Simulation summary

Q: What does r2SCAN give for MoGaAl4 (P6_322)?
A: The atomic volume is 15.1 Å3/atom.

Task: estimate the r2SCAN+rVV10 result for Tl2TeI2Br4 (I4/m).
Answer: average electron effective mass 0.64 m₀

Q: What does r2SCAN+rVV10 give for NiInTe2 (I-42d)?
A: The formation energy from the elements is -0.23 eV per atom.

Q: What does r2SCAN give for Gd2YMg3RhIr2 (Amm2)?
A: The formation energy from the elements is -0.67 eV per atom.

Task: estimate the r2SCAN result for Ba3Ca2Ge2N6 (C2/c).
Answer: principal component of the electric field gradient at the calcium site 4.83 ×10²¹ V/m², (Vxx − Vyy)/Vzz at the Ca site 0.42, Ca quadrupolar coupling constant CQ (absolute value) 4.77 MHz, highest-frequency Ca NQR line 1.00 MHz, principal component of the electric field gradient at the germanium site 7.69 ×10²¹ V/m² and (Vxx − Vyy)/Vzz at the Ge site 0.60

Task: estimate the r2SCAN result for CaNp(PO4)2 (C2).
Answer: convex hull distance ΔE_hull 36 meV/atom, crystal binding energy relative to isolated atoms 6.01 eV per atom, theoretical density 5.14 g/cm3 and ΔHf (incl. SOC) -3.011 eV per atom

Q: What does r2SCAN give for NiAuAs4 (P2_1/c)?
A: The R(450 nm) is 62 %, the R(550 nm) is 60 %, the R(633 nm) is 58 % and the R(650 nm) is 58 %.

Task: estimate the r2SCAN+rVV10 result for KLiMg2Br6 (C2/c).
Answer: n-type DOS effective mass 0.39 m₀, conduction band effective density of states Nc at room temperature 6.2e+18 cm⁻³, CB1–CB2 separation 1.13 eV, hole effective mass 13 m₀, hole density-of-states effective mass 11 m₀ and hole effective density of states (Nv) at room temperature 9.1e+20 cm⁻³

Task: estimate the r2SCAN result for Zr2CBi (R-3m).
Answer: centre of gravity of the occupied Bi 6p states with respect to the Fermi energy -3.41 eV

Q: What does HSE06 give for C6H9NO7S (P-1)?
A: The calculated VBM–CBM gap is 4.23 eV.

Task: estimate the r2SCAN+rVV10 result for Rb2ZnCl4 (Pnma).
Answer: electron effective mass along [100] 0.42 m₀, electron effective mass me* along the b direction 0.44 m₀ and electron effective mass along [001] 0.45 m₀

Task: estimate the r2SCAN result for SrHo2S4 (Pnma).
Answer: hole mass along the a-axis 0.50 m₀, hole mass parallel to the c-axis 1.4 m₀ and effective mass of holes in the b direction 2.5 m₀